When HgZn2Se2Te (space group P3m1, #156) is calculated with MACE-MPA-0 (machine-learned potential), the elastic constant C44 is 15.70 GPa, the Poisson's ratio (Hill average) is 0.325, the longitudinal speed of sound in a polycrystal is 3.372 km/s, the transverse speed of sound in a polycrystal is 1.716 km/s and the elastic Debye temperature is 188.5 K.